Calculated properties

RPBE//rev-vdW-DF2 predicts that CC(O)CO(a) → CCO(a) + CO(a) on the molybdenum (111) surface (remark: not checked against measurements) has a reaction energy for separately adsorbed reactants and products of -0.91 eV.

r2SCAN+rVV10 gives the reaction O-H* + Hf(NMe2)4 → O-Hf(NMe2)3* + HNMe2 (Hf(NMe2)4 = tetrakis(dimethylamido)hafnium) at a full inhibitor layer of hexamethyldisilazane (bound by SiMe3(NHSiMe3) + H* → SiC3H9* + SiC3H11N; 2.5 per nm²), less one molecule per cell, on a-HfO<sub>2</sub> (6.7 OH/nm²) (supercell area of 1.19 nm²) (remark: not checked against measurements; one patch of a glass that a learned potential made) a final-state energy with products adsorbed, relative to reactants at infinite separation of -1.58 eV.

rev-vdW-DF2 predicts that the dissociation of adsorbed OH into adsorbed H and O on Ir(111) (remark: not checked against measurements) has a reaction energy for separately adsorbed reactants and products of -0.26 eV.

rev-vdW-DF2 gives the reaction Ti(N(CH3)2)2Cl2* + Al(N(CH3)2)2* → Al(N(CH3)2)2Cl* + Ti(N(CH3)2)2Cl* on Al-terminated Al3Ti(110) (remark: this method puts whole depositions too far uphill) a reaction energy for separately adsorbed reactants and products of -0.17 eV.

PBE0-D3(BJ) on r2SCAN+rVV10 geometries gives the reaction Si-CH3 + H2 → Si-H + CH4 of one molecule with one Si-CH3 bond in OSG (SiCOH) with two methyl groups per three Si atoms (modeled as Si<sub>27</sub>C<sub>18</sub>O<sub>45</sub>H<sub>54</sub>) (single typical site: bond length 1.83 Å, Si under attack with 3 O and 1 C neighbors, departing C with 3 H and 1 Si neighbors and angles to the bond of 109°, 111° and 112°) (remark: the same calculation in r2SCAN+rVV10 missed its lab check on reaction energies; the glass is a bond-switching model) an overall reaction energy from the separated molecule and glass to the reacted glass and gaseous by-product (negative if exothermic) of -0.09 eV.

r2SCAN+rVV10 gives the reaction [C4H10O2Si]H* + MoCl5 → [C4H10O2Si]MoCl4* + HCl at a full inhibitor layer of butyltrihydroxysilane (bound by Si(nBu)(OH)3 + H* → SiC4H11O2* + H2O; 2.8 per nm²), less one molecule per cell, on a-SiO<sub>2</sub> (4.1 OH/nm²) (supercell area of 1.45 nm²) (remark: not checked against measurements; one patch of a glass that a learned potential made; the separated products may be too high; the slab has a lower form) an E(separated products) − E(separated reactants) of -0.36 eV.

rev-vdW-DF2//r2SCAN+rVV10 predicts that the etch step (*Si)GeI3 + I2(g) → *SiI + GeI4(g) (I2 breaking the last Ge-Si back bond) on H-terminated Si(111) with one H per top-layer Si atom (cell area 1.15 nm²) (remark: not checked against measurements) has an energy of reaction between the separated reactants and the separated products of -1.01 eV.

rev-vdW-DF2//r2SCAN+rVV10 gives the reaction RuO4 → RuO3* + O* at a full inhibitor layer of iodoethane (bound by EtI → C2H4* + I* + ½ H2; 2.5 per nm²) on bare ruthenium(0001) (supercell area of 1.57 nm²) (remark: not checked against measurements; the inhibitors move aside, over an unknown barrier) a final-state energy with products adsorbed, relative to reactants at infinite separation of -3.69 eV.

optB88-vdW//rev-vdW-DF2 gives the conversion of adsorbed W(CH<sub>3</sub>) and adsorbed oxygen into adsorbed W(CH<sub>2</sub>) and adsorbed OH on W(110) (remark: this method puts whole depositions too far uphill) a reaction energy for separately adsorbed reactants and products of 1.03 eV.

optB88-vdW//rev-vdW-DF2 predicts that the reaction Sc(N(CH3)2)* + H* → Sc* + HN(CH3)2* on Al/Sc-terminated Al3Sc(111) (remark: this method puts whole depositions too far uphill) has a reaction energy for separately adsorbed reactants and products of 1.02 eV.

optB88-vdW//r2SCAN+rVV10 predicts that the reaction O-H* + MoO2Cl2 → O-MoO2Cl* + HCl at a full inhibitor layer of HCOOH (bound by HCOOH + OH* → CHO2* + H2O; 4.5 per nm²) on amorphous Al2O3 with 7.2 OH per nm² (1.11 nm² cell) (remark: not checked against measurements; one patch of a glass that a learned potential made; the slab has a lower form) has a final-state energy with products adsorbed, relative to reactants at infinite separation of 0.49 eV and an E(separated products) − E(separated reactants) of 0.38 eV.

rev-vdW-DF2 on r2SCAN+rVV10 geometries gives the reaction Si-O + H2O → Si-OH + H-O of one molecule with one Si-O bond in vitreous MgSiO<sub>3</sub> (at one 1.55 Å bond between the attacked Si (bonded to 4 O) and the leaving O (bonded to 1 Si and 1 Mg, bond angle 151°), selected for its low transition state) (remark: the same calculation in r2SCAN+rVV10 missed its lab check on reaction energies; a learned potential made the glass; other bonds change too; the search is unsure in glasses with a metal; the attacked bond doesn't fully break) an E(product) − E(empty glass) − E(free molecule) of -0.24 eV.

optB88-vdW//rev-vdW-DF2 gives CNH* → NH* + C* on N/Ti-terminated TiN(100) (remark: not checked against measurements) a reaction energy for separately adsorbed reactants and products of 0.89 eV.

RPBE//rev-vdW-DF2 gives the reaction CH3CH2CH2CH* → CH3CH2CH2C* + H* on Si-terminated ZrSi2(021) (axes c < a < b) (remark: not checked against measurements) a reaction energy for separately adsorbed reactants and products of -0.27 eV.

rev-vdW-DF2//r2SCAN+rVV10 predicts that the reaction Si-H* + MoOCl4 → Si-Cl* + MoHOCl3 on 4H-SiC(0001), with one H on each top Si atom (0.98 nm² cell) (remark: not checked against measurements; on the hexagonally stacked one of this polytype's two terraces) has a final-state energy with products adsorbed, relative to reactants at infinite separation of -0.63 eV, an E(separated products) − E(separated reactants) of -0.29 eV and a desorption energy E<sub>des</sub> of the gas-phase product of 0.33 eV.

r2SCAN+rVV10//rev-vdW-DF2 predicts that the reaction CH2CNHCH* → CH2CNHC* + H* on Rh(111) (remark: not checked against measurements; the slab's lower magnetic state isn't used) has a reaction energy for separately adsorbed reactants and products of -0.05 eV.